Calculated properties

Formula	Space group	Case	Functional	Remark	Transition level above valence band (+2/-1) [eV]	Transition level below conduction band (+2/-1) [eV]	Transition level above valence band (-1/-2) [eV]	Transition level below conduction band (-1/-2) [eV]
BeHgS2	#33	vacant Hg site (Va_Hg)	r2SCAN with HSE06 band edges	further charges may be stable	0.78	1.80	0.79	1.78